First-principles data

When a cobalt-on-platinum substitution (site 1 of 3) in orthorhombic intermetallic Pt₅Al (space group Cmmm) (1/30 substitution) is calculated with r²SCAN, the DOS within ~0.4 eV of EF is 0.622 states/eV per atom, the spin polarization ratio near the Fermi energy is -1.12 %, the net spin magnetisation per cell is 3.319 μB and the maximum spin magnetic moment on a single atom is 2.186 μB.
We ran HSE06 on tetragonal BiBa₇Sb₂O₂ (space group I4/mmm) and found that its DOS within ~0.4 eV of EF is 0.435 states/eV per atom.
When HfZr5NbN7 (space group R3m) is calculated with N12, the DOS within ~0.4 eV of EF is 0.347 states/eV per atom.
When Ni2BiSbAs2 (space group P21) is calculated with r²SCAN, the DOS within ~0.4 eV of EF is 0.385 states/eV per atom.